Calculated properties

La4 Mn6 O19 [I23] by r2SCAN+U → logarithmic derivative of the magnetic moment with respect to volume 0.50, hydrostatic bulk modulus 150 GPa